## NbMn<sub>2</sub>O<sub>6</sub> (niobium manganese oxide) (space group C2/m)
hybrid DFT (HSE06) results
density of states within about 0.2 eV of the Fermi level: 0.157 states/eV per atom
spin polarisation near the Fermi level: 100 %
largest spin moment on one atom: 3.231 μB

## Y-Co-In compound YCoIn<sub>5</sub> (space group P4/mmm)
DFT (r2SCAN) results
density of states within about 0.2 eV of the Fermi level: 0.325 states/eV per atom

## Sr2TiBiSe6 (space group R-3)
hybrid DFT (HSE06) results
remark: doubtful: the average over energy may be far from the value at the Fermi level itself, and can even change the other way
density of states within about 0.2 eV of the Fermi level: 0.485 states/eV per atom

## RhPd (space group I41/amd), +1% uniaxial strain along [001]
DFT-PBEsol results
density of states within about 0.2 eV of the Fermi level: 1.719 states/eV per atom
mean Fermi velocity: 3.061 10⁵ m/s
energy relative to the unstrained cell: 0.962 meV/atom
uniaxial stress, positive in tension: 2.155 GPa

## Hf6ZrTiP2 (space group P4/mmm)
hybrid DFT (HSE06) results
density of states within about 0.2 eV of the Fermi level: 0.484 states/eV per atom
spin polarisation near the Fermi level: -5.53 %
largest spin moment on one atom: 1.766 μB

## SnPbAs<sub>2</sub> (tin lead arsenide) (space group R3m), +1.2% shear strain between [11-20] and [1-100]
DFT (LDA) results
density of states within about 0.2 eV of the Fermi level: 0.464 states/eV per atom
mean Fermi velocity: 7.770 10⁵ m/s

## Al3BN3Sb (space group Amm2)
DFT-PBEsol results
density of states within about 0.2 eV of the Fermi level: 0.151 states/eV per atom

## FeCo3Pt (space group P21/m), -1.5% biaxial strain in the (001) plane
DFT (r2SCAN) results
density of states within about 0.2 eV of the Fermi level: 0.742 states/eV per atom
spin polarisation near the Fermi level: -59.46 %
largest spin moment on one atom: 2.941 μB

## V4ZnC2As (space group P-6m2), +0.75% uniaxial strain along [11-20]
hybrid DFT (HSE06) results
density of states within about 0.2 eV of the Fermi level: 0.364 states/eV per atom
energy relative to the unstrained cell: 0.715 meV/atom
uniaxial stress, positive in tension: 2.409 GPa

## HfNbSe<sub>2</sub>Te<sub>2</sub> (space group C2/m), +0.5% biaxial strain in the (100) plane
SOGGA11 results
density of states within about 0.2 eV of the Fermi level: 0.494 states/eV per atom

## Sr-Ni-Au-Al compound Sr<sub>2</sub>NiAuAl<sub>4</sub> (space group Amm2)
DFT-PBEsol results
density of states within about 0.2 eV of the Fermi level: 0.469 states/eV per atom

## Hf-Co compound Hf<sub>3</sub>Co (space group Cmcm)
BEEF-vdW results
density of states within about 0.2 eV of the Fermi level: 1.281 states/eV per atom